Mg4Pt2InAl (space group P-6m2), Zn substituting for In, 1 in 4
functional: TM
remark: doubtful
DOS near E_F (about ±0.4 eV): 0.325 states/eV per atom

Mg₃Ir₂CuIn₃ (space group P-62m)
functional: DFT (LDA)
DOS near E_F (about ±0.4 eV): 0.407 states/eV per atom

Zr3Nb2MoN6 (space group P-6m2), neutral Mo vacancy, 48-atom cell
functional: r²SCAN+SOC
DOS near E_F (about ±0.4 eV): 0.407 states/eV per atom

PtCu3 (space group Pm-3m), Ta substituting for Cu, 1 in 24
functional: DFT (LDA)
DOS near E_F (about ±0.4 eV): 0.332 states/eV per atom

Zr3Ti4N7 (space group R-3m)
functional: DFT-PBEsol
DOS near E_F (about ±0.4 eV): 0.371 states/eV per atom
Hill shear modulus: 178.2 GPa
VRH-averaged elastic modulus E: 441.2 GPa
elastic constant C11: 498.8 GPa
elastic constant C12: 143.2 GPa
elastic constant C13: 190.1 GPa

MnFe₃Co₃Pt (space group P4mm), neutral vacancy on the cobalt sublattice (next to 6 Co, 2 Fe, 2 Mn and 2 Pt), supercell of 32 atoms
functional: DFT-PBEsol
remark: not the ground state
DOS near E_F (about ±0.4 eV): 1.256 states/eV per atom
spin polarization ratio near the Fermi energy: -10.10 %
net spin magnetisation per cell: 60.63 Bohr magnetons
maximum local spin moment: 3.095 Bohr magnetons

TaCr3Al2C2 (space group P3m1)
functional: DFT-PBEsol
DOS near E_F (about ±0.4 eV): 0.741 states/eV per atom

TaPt14Cu (space group P4/mmm), Al substituting for Pt (site 5 of 5), 7.14% Al
functional: DFT-PBEsol
DOS near E_F (about ±0.4 eV): 0.840 states/eV per atom

Mg₂WMoO₆ (space group R3), calcium-for-magnesium substitution (site 1 of 2), substituted fraction x = 1/8
functional: DFT-r2SCAN
remark: doubtful: the average over energy may be far from the value at the Fermi level itself, and can even change the other way
DOS near E_F (about ±0.4 eV): 0.215 states/eV per atom

Nb₃SiC (space group Cmcm)
functional: DFT (LDA)
DOS near E_F (about ±0.4 eV): 0.445 states/eV per atom

Mn4Co5Ni (space group P4/mmm)
functional: BEEF-vdW
DOS near E_F (about ±0.4 eV): 1.083 states/eV per atom
spin polarization ratio near the Fermi energy: 11.87 %
maximum local spin moment: 3.026 Bohr magnetons

Y₄SnN₂S (space group P-6m2)
functional: mBEEF
DOS near E_F (about ±0.4 eV): 0.322 states/eV per atom

MnGa₅ (space group I4/mcm), indium-for-gallium substitution (9-fold site), substituted fraction x = 1/20
functional: DFT (LDA)
DOS near E_F (about ±0.4 eV): 0.642 states/eV per atom
spin polarization ratio near the Fermi energy: -29.14 %
net spin magnetisation per cell: 7.353 Bohr magnetons
maximum local spin moment: 1.791 Bohr magnetons

Ag₁₀In₃SnSb₂ (space group Pm), neutral vacancy on the indium sublattice (next to 10 Ag and 2 Sb), supercell of 32 atoms
functional: DFT-PBEsol
DOS near E_F (about ±0.4 eV): 0.322 states/eV per atom

Sn₂Mo₂S₇Te (space group Cm), niobium-for-molybdenum substitution, substituted fraction x = 1/6
functional: DFT-PBEsol
remark: doubtful: the cell isn't fully relaxed
DOS near E_F (about ±0.4 eV): 0.396 states/eV per atom

Sc₄PAsSb₂ (space group P2/m)
functional: DFT-r2SCAN
DOS near E_F (about ±0.4 eV): 0.188 states/eV per atom

VRuCoSi₃ (space group R3m), platinum-for-ruthenium substitution, substituted fraction x = 1/4
functional: DFT (LDA)
DOS near E_F (about ±0.4 eV): 0.630 states/eV per atom

GaAl₂C (space group P6₃/mmc), tin-for-aluminum substitution, substituted fraction x = 1/36
functional: HISS
DOS near E_F (about ±0.4 eV): 0.124 states/eV per atom

Nb₂Mo₂S₇Se (space group P3m1), bromine-for-sulfur substitution (site 1 of 7), substituted fraction x = 1/21
functional: r²SCAN+D3(BJ)
DOS near E_F (about ±0.4 eV): 0.331 states/eV per atom

NbW6CN6 (space group P3m1), As substituting for N (site 4 of 6), 4.17% As
functional: BEEF-vdW
remark: doubtful: the cells may differ in a second way, such as a distortion that only some of them made, so their differences needn't come from the stated change
DOS near E_F (about ±0.4 eV): 0.396 states/eV per atom

MgPt₃ (space group Cmmm), silver-for-platinum substitution (next to 4 Mg and 8 Pt), x_Ag = 2.78%
functional: DFT-HSE06
DOS near E_F (about ±0.4 eV): 0.502 states/eV per atom

Nb₅SnGe₂ (space group Fmmm)
functional: BEEF-vdW
DOS near E_F (about ±0.4 eV): 0.472 states/eV per atom

Ti2W5 (space group Fmmm), Zr substituting for Ti, 12.5% Zr
functional: DFT-PBEsol
DOS near E_F (about ±0.4 eV): 0.830 states/eV per atom

Bi₅S₈ (space group F-43m)
functional: DFT-r2SCAN
DOS near E_F (about ±0.4 eV): 0.295 states/eV per atom

β1-Cu₃Al, lithium-for-aluminum substitution, substituted fraction x = 1/8
functional: DFT-PBEsol
DOS near E_F (about ±0.4 eV): 0.271 states/eV per atom

Rh₃Pb₂S₂ (space group R-3m), antimony-for-lead substitution (6-fold site), substituted fraction x = 1/8
functional: DFT-PBEsol
remark: doubtful: the average over energy may be far from the value at the Fermi level itself, and can even change the other way
DOS near E_F (about ±0.4 eV): 0.522 states/eV per atom

Ba₈AuN₂ (space group C2/m), strontium-for-barium substitution (6-fold site), x_Sr = 6.25%
functional: DFT-r2SCAN
DOS near E_F (about ±0.4 eV): 0.832 states/eV per atom

Sc₄Ni₃In (space group C2/m)
functional: OFR2
DOS near E_F (about ±0.4 eV): 0.687 states/eV per atom

Zr2TaWC4 (space group P2/m), neutral Zr vacancy (site 1 of 2), 32-atom cell
functional: DFT-HSE06
DOS near E_F (about ±0.4 eV): 0.215 states/eV per atom

Ni₃C (space group R-3c)
functional: r²SCAN+rVV10
DOS near E_F (about ±0.4 eV): 0.583 states/eV per atom

WOF₃, two-dimensional (2D) nanosheet
functional: DFT-r2SCAN
DOS near E_F (about ±0.4 eV): 0.549 states/eV per atom

In6Ga (space group C2/m), neutral In-on-Ga antisite, 28-atom cell
functional: DFT-r2SCAN
DOS near E_F (about ±0.4 eV): 0.447 states/eV per atom